PET-OMAD-S (machine-learned potential) gives Sc4SbTe4 (space group C2/m, #12) (-1% uniaxial deformation along [001]) a strain energy of 0.481 meV per atom and a uniaxial normal stress (compression negative) of -0.562 GPa.

MACE-MPA-0 (machine-learned potential) predicts that CaTa2O6 (space group C2/m) has a Voigt–Reuss–Hill shear modulus of 52.09 GPa, a Hill Young's modulus EH of 132.4 GPa, a Poisson's ratio (Hill) of 0.271, a polycrystalline longitudinal sound velocity of 5.070 km s⁻¹, a transverse sound velocity vt of the polycrystalline aggregate of 2.842 km s⁻¹ and an elastic-constant Debye temperature TD of 388.5 K.